DFT results

According to RPBE, Ni-site Zn at the [11̄0] symmetric tilt Σ3 (111) grain boundary in CsCl-type NiAl (0.57 nm² per solute atom) (remark: not checked against measurements) has a lowest segregation energy, referenced to a substitutional site in bulk NiAl (negative values favour segregation) of -0.48 eV.